Simulation summary

S6Se4W5 [#8], ultrathin sheet, 2 layers by DFT-LDA -> calculated E_g (direct) 1.619 eV
FeTe2Zn [#164] by DFT (PBEsol) -> mean atomic volume 19.2 A^3/atom
InAlN2 [P3m1], (11-20) surface, 8.3 Å film by GLLB-SC -> calculated E_g (direct) 2.461 eV [lab value: Al0.5In0.5N (alloy, wurtzite, P63mc): optical gap = 2.56 eV (film, sputtered on sapphire, degenerate n-type 10^20-10^21 cm-3, Burstein-Moss shifted)]
Sn3Ge4Si5 [P3m1], neutral Ge-on-Sn antisite (site 3 of 3), 36-atom cell, from the pure elements by optB88-vdW (remark: doubtful: it includes the strain energy of another functional's geometry) -> E_form -0.51 eV
In6PAs3Sb2 [P3m1], neutral As vacancy (site 1 of 3), 36-atom cell, from the pure elements by DFT (r2SCAN) (remark: doubtful) -> E_form 0.75 eV
β-N4Si3, (0001) facet, 7.3 Å film by DFT (r2SCAN) (remark: doubtful: it includes the strain energy of another functional's geometry) -> specific surface energy 3.01 J m-2 [lab value: N4Si3 (phase not stated): mean surface energy = 1.8 J/m² (clean powder surface)]
Hf2N3Nb [#71] by DFT (PBEsol) -> cell parameter a 3.157 Å, cell length b 4.442 Å, unit cell dimension c 9.493 Å
GeSiN2O [Cc] by HSE06@PBE -> calculated max. energy gap near E_F 5.248 eV, calculated energy gap between occupied and unoccupied states 5.248 eV
CrMoO6 [#6] by r2SCAN+rVV10 (remark: doubtful) -> hole conductivity effective mass (directional harmonic mean) 2.260 m₀
wurtzite AsGa, neutral fluorine at an interstitial site (F_i), 36-atom cell, As-rich by AM05 (remark: doubtful: it includes the strain energy of another functional's geometry) -> E_form -1.73 eV
HgZnC2O6 [R-3], Bi substituting for Hg, 1 in 4 by DFT (PBE) (remark: doubtful) -> substitution energy E_sub -1.12 eV
KCuNb2O6 [R32], neutral Cu vacancy, 40-atom cell by DFT (PBE) -> calculated max. energy gap near E_F 1.122 eV, calculated energy gap between occupied and unoccupied states 0.000 eV